Simulation summary

- reaction Si3H8* → SiH3SiH2* + SiH3* on Co/Si-terminated CoSi(100) precovered with 1.9 (EtCp) per nm², 1.56 nm² surface supercell: harmonic transition-state theory on r²SCAN+rVV10//rev-vdW-DF2 (remark: the same calculation in rev-vdW-DF2 missed its lab check on clean surfaces' barriers; it may split as it lands; the slab's lower magnetic state isn't used) log10(k$_{1}$/s⁻¹), forward step, T = 200 °C 7.3, log10(k$_{1}$/s⁻¹), forward step, T = 300 °C 8.2, log10(k$_{1}$/s⁻¹), forward step, T = 400 °C 8.9
- bond scission in HCOOH* to give HCO* and OH* on Rh(211) with a pre-existing CO adlayer of density 9.4 nm⁻², 1.07 nm² surface supercell: harmonic transition-state theory on rev-vdW-DF2 (remark: this method missed its lab check on clean surfaces' barriers) log10(k$_{1}$/s⁻¹), forward step, T = 200 °C -5.5, log10(k$_{1}$/s⁻¹), forward step, T = 300 °C -2.4, log10(k$_{1}$/s⁻¹), forward step, T = 400 °C -0.2, base-10 logarithm of the per-site reverse rate constant in s⁻¹ at 300 °C and unit coverages 2.1, base-10 logarithm of the reaction probability per incident gas molecule at 300 °C, if not blocked by the layer -13.0
- reaction Ni(EtCp)2* → Ni(cyclo[C(CHCH3)CHCHCHCH])(EtCp)* + H* on Ni/Si-terminated NiSi(111) precovered with 3.9 CH3 per nm², 1.54 nm² surface supercell: harmonic transition-state theory on rev-vdW-DF2 (remark: this method missed its lab check on clean surfaces' barriers; may be too fast, as any rise to the separated fragments isn't counted) log10(k$_{1}$/s⁻¹), forward step, T = 200 °C 4.6, log10(k$_{1}$/s⁻¹), forward step, T = 300 °C 6.2, log10(k$_{1}$/s⁻¹), forward step, T = 400 °C 7.3
- CH$_{3}$OH* → CH$_{3}$O* + H* on Cp-precovered Ir(211) (1.6 Cp/nm²), 1.82 nm² surface supercell: harmonic transition-state theory on RPBE//rev-vdW-DF2 log10(k$_{1}$/s⁻¹), forward step, T = 200 °C 9.5, log10(k$_{1}$/s⁻¹), forward step, T = 300 °C 10.1, log10(k$_{1}$/s⁻¹), forward step, T = 400 °C 10.5, base-10 logarithm of the per-site reverse rate constant in s⁻¹ at 300 °C and unit coverages 3.2
- H abstraction from (CH₃)₂NNH₂* forming CH₃N(CH₂)NH₂* and H* on Ru(0001) functionalized with 2.5 acac per nm², 1.59 nm² cell, acac: acetylacetonate: harmonic transition-state theory on r²SCAN+rVV10//rev-vdW-DF2 (remark: the same calculation in rev-vdW-DF2 missed its lab check on clean surfaces' barriers; may be too fast, as any rise to the separated fragments isn't counted) log10(k$_{1}$/s⁻¹), forward step, T = 200 °C 10.5, log10(k$_{1}$/s⁻¹), forward step, T = 300 °C 10.9, log10(k$_{1}$/s⁻¹), forward step, T = 400 °C 11.2
- the reaction MoO2(acac)2* → MoO2(acac)* + acac* on Mo(110) precovered with 5.7 CH3 per nm², 1.75 nm² cell, acac: acetylacetonate: harmonic transition-state theory on rev-vdW-DF2 (remark: this method missed its lab check on clean surfaces' barriers; only an estimate, as no saddle converged; may be too fast, as any rise to the separated fragments isn't counted) log10(k$_{1}$/s⁻¹), forward step, T = 200 °C -4.1, log10(k$_{1}$/s⁻¹), forward step, T = 300 °C -1.0, log10(k$_{1}$/s⁻¹), forward step, T = 400 °C 1.2, base-10 logarithm of the reaction probability per incident gas molecule at 300 °C, if not blocked by the layer 0.0
- CH$_{3}$C(O)CHCCH$_{2}$* dissociation to CH$_{2}$CCHC(CH$_{2}$)O* + H* on the RuAl(110) surface exposing both Al and Ru: harmonic transition-state theory on RPBE//rev-vdW-DF2 log10(k$_{1}$/s⁻¹), forward step, T = 200 °C 5.4, log10(k$_{1}$/s⁻¹), forward step, T = 300 °C 6.7, log10(k$_{1}$/s⁻¹), forward step, T = 400 °C 7.5, base-10 logarithm of the per-site reverse rate constant in s⁻¹ at 300 °C and unit coverages 8.0, log10 of the reaction probability per incident gas molecule at 300 °C 0.0
- reaction Ti(N(CH3)2)3(Cp)* → Ti(cyclo[CCHCHCHCH])(N(CH3)2)3* + H* on Si-terminated C54-TiSi2(111) precovered with 8.8 Cl per nm², 1.82 nm² surface supercell: harmonic transition-state theory on r²SCAN+rVV10//rev-vdW-DF2 (remark: the same calculation in rev-vdW-DF2 missed its lab check on clean surfaces' barriers; the surface itself rearranges; the layer rearranges into a lower form than its reference; an adsorbed state may be short-lived; counts from the reactant's rearranged layer; the top may be too high, as its layer is in a higher form than the reactant's; may include a further rebuilding of the surface; may be too fast, as any rise to the separated fragments isn't counted) log10(k$_{1}$/s⁻¹), forward step, T = 200 °C -14.9, log10(k$_{1}$/s⁻¹), forward step, T = 300 °C -9.8, log10(k$_{1}$/s⁻¹), forward step, T = 400 °C -6.1
- surface reaction Al(C$_{2}$H$_{5}$)$_{3}$* → Al(C$_{2}$H$_{5}$)$_{2}$* + C$_{2}$H$_{5}$* on η2 CuAl(001) (Al/Cu termination, b < c < a setting): harmonic transition-state theory on optB88-vdW//rev-vdW-DF2 (remark: the same calculation in rev-vdW-DF2 missed its lab check on barriers; the saddle has no imaginary mode on a rigid slab) log10(k$_{1}$/s⁻¹), forward step, T = 200 °C 11.9, log10(k$_{1}$/s⁻¹), forward step, T = 300 °C 12.0, log10(k$_{1}$/s⁻¹), forward step, T = 400 °C 12.0, base-10 logarithm of the per-site reverse rate constant in s⁻¹ at 300 °C and unit coverages 8.0, log10 of the reaction probability per incident gas molecule at 300 °C 0.0
- the reaction Ni(acac)* → Ni* + acac* on Si-terminated NiSi2(111), acac: acetylacetonate: harmonic transition-state theory on optB88-vdW//rev-vdW-DF2 (remark: the same calculation in rev-vdW-DF2 missed its lab check on barriers) log10(k$_{1}$/s⁻¹), forward step, T = 200 °C 10.7, log10(k$_{1}$/s⁻¹), forward step, T = 300 °C 11.1, log10(k$_{1}$/s⁻¹), forward step, T = 400 °C 11.5, base-10 logarithm of the per-site reverse rate constant in s⁻¹ at 300 °C and unit coverages 11.4
- reaction Ti(CH$_{3}$)Cl$_{3}$* → TiCl$_{3}$* + CH$_{3}$* on Al-terminated Al$_{3}$Ti(110) precovered with 3.6 CH$_{3}$CH(CH$_{2}$)CH$_{3}$ per nm², 1.4 nm² surface supercell: harmonic transition-state theory on r²SCAN+rVV10//rev-vdW-DF2 (remark: the same calculation in rev-vdW-DF2 missed its lab check on clean surfaces' barriers; the barrier may be too high, as the path starts above the reactants' lowest state; the layer rearranges into a higher form than its reference, and a lower one may exist; a lower path may have been missed; DFT didn't follow the whole path; may be too fast, as any rise to the separated fragments isn't counted) log10(k$_{1}$/s⁻¹), forward step, T = 200 °C -0.1, log10(k$_{1}$/s⁻¹), forward step, T = 300 °C 1.9, log10(k$_{1}$/s⁻¹), forward step, T = 400 °C 3.2, base-10 logarithm of the reaction probability per incident gas molecule at 300 °C, if not blocked by the layer -10.0
- the reaction Si2H6* + Br* → SiH3SiH2* + HBr* on Si-terminated HfSi(210) (axes b < c < a): harmonic transition-state theory on rev-vdW-DF2 (remark: this method missed its lab check on barriers; an adsorbate has partly split) log10 of the forward rate coefficient in s⁻¹ per surface site at 200 °C, for unit coverages of the reactants -3.9, log10 of the forward rate coefficient in s⁻¹ per surface site at 300 °C, for unit coverages of the reactants -0.9, log10 of the forward rate coefficient in s⁻¹ per surface site at 400 °C, for unit coverages of the reactants 1.3, base-10 logarithm of the per-site reverse rate constant in s⁻¹ at 300 °C and unit coverages 9.4
- SiH$_{3}$N(CH$_{3}$)$_{2}$* scission to SiH$_{2}$N(CH$_{3}$)$_{2}$* + H* on Si-terminated PtSi (011) (axis convention b < a < c) precovered by 17.7 Pt nm⁻², 1.58 nm² surface supercell: harmonic transition-state theory on rev-vdW-DF2 (remark: this method missed its lab check on clean surfaces' barriers; an adsorbed state may be short-lived; it may split as it lands; the saddle has no imaginary mode on a rigid slab; may be too fast, as any rise to the separated fragments isn't counted) log10(k$_{1}$/s⁻¹), forward step, T = 200 °C 12.1, log10(k$_{1}$/s⁻¹), forward step, T = 300 °C 12.1, log10(k$_{1}$/s⁻¹), forward step, T = 400 °C 12.1
- splitting of an adsorbed Si$_{2}$Cl$_{6}$ molecule into 2 SiCl$_{3}$ adspecies on Co/Si-terminated CoSi$_{2}$(110): harmonic transition-state theory on optB88-vdW//rev-vdW-DF2 (remark: the same calculation in rev-vdW-DF2 missed its lab check on barriers; DFT didn't follow the whole path) log10(k$_{1}$/s⁻¹), forward step, T = 200 °C 7.7, log10(k$_{1}$/s⁻¹), forward step, T = 300 °C 8.4, log10(k$_{1}$/s⁻¹), forward step, T = 400 °C 9.0, base-10 logarithm of the per-site reverse rate constant in s⁻¹ at 300 °C and unit coverages -4.3, log10 of the reaction probability per incident gas molecule at 300 °C -2.5
- adsorbed CH$_{2}$CCHNH → adsorbed CH$_{2}$CCHN + adsorbed H on θ-CuAl$_{2}$(101) with Al/Cu termination: harmonic transition-state theory on optB88-vdW//rev-vdW-DF2 (remark: the same calculation in rev-vdW-DF2 missed its lab check on barriers) log10(k$_{1}$/s⁻¹), forward step, T = 200 °C -5.4, log10(k$_{1}$/s⁻¹), forward step, T = 300 °C -2.2, log10(k$_{1}$/s⁻¹), forward step, T = 400 °C 0.2
- SiH$_{3}$CH$_{3}$(a) → SiH$_{2}$CH$_{3}$(a) + H(a) on Si-terminated t-MoSi$_{2}$(112) predosed to a coverage of 6.5 Br atoms/nm², 1.24 nm² surface supercell: harmonic transition-state theory on optB88-vdW//rev-vdW-DF2 (remark: the same calculation in rev-vdW-DF2 missed its lab check on clean surfaces' barriers; the surface itself rearranges; the layer has a lower arrangement that the search missed; the layer rearranges into a higher form than its reference, and a lower one may exist) log10(k$_{1}$/s⁻¹), forward step, T = 200 °C -2.3, log10(k$_{1}$/s⁻¹), forward step, T = 300 °C 0.1, log10(k$_{1}$/s⁻¹), forward step, T = 400 °C 1.7